rhombohedral SnGe3 (No. 160), (11-20) surface, 4.2 Å film, hydrogen-capped
functional: LDA
ionization energy: 4.97 eV

LaTaO4 (I41/a), (001) surface, 5.7 Å film
functional: N12-SX
ionization energy: 7.63 eV

In5PAsSb3 (Imm2), (010) surface, 6.7 Å film
functional: HSE06
ionization energy: 4.91 eV

trigonal Sn2GeSi (No. 164), (10-10) surface, 3.7 Å film, hydrogen-capped
functional: HSE06
ionization energy: 4.67 eV

CsCuS (Cmcm), (100) surface, 7.9 Å film
functional: r2SCAN
ionization energy: 2.57 eV

tetragonal InBN2 (No. 122), (110) surface, 7.9 Å film
functional: PBEsol
ionization energy: 5.09 eV

hexagonal NaO (No. 194), (11-20) surface, 9.2 Å film
functional: HISS
ionization energy: 4.75 eV

CsIF6 (R-3), (11-20) surface, 4.1 Å film
functional: r2SCAN
ionization energy: 7.48 eV

trigonal CsNaPH (No. 156), (11-20) surface, 10.2 Å film
functional: r2SCAN+D3(BJ)
ionization energy: 2.88 eV

Cs2AgAuCl2Br4 (I4/mmm), (100) surface, 15.1 Å film
functional: mBEEF
ionization energy: 6.51 eV

CaV3O8 (C2/m), (110) surface, 4.7 Å film
functional: r2SCAN
ionization energy: 6.42 eV

AcPtI, Br replacing I in a sheet, 5.56% Br
functional: r2SCAN
ionization energy: 4.96 eV

tetragonal La2AsSb (No. 123), (110) surface, 9.4 Å film
functional: r2SCAN+D3(BJ)-ATM
ionization energy: 3.86 eV

RbLaS2 (R-3m), (11-20) surface, 4.3 Å film
functional: r2SCAN+D4
ionization energy: 4.97 eV

NiWO4 (P2/c), (010) surface, 16.9 Å film
functional: vdW-DF
remark: not the ground state
ionization energy: 7.51 eV

MgCd2Hg2S5 (I-4m2), (100) surface, 8.3 Å film
functional: PBEsol
ionization energy: 5.88 eV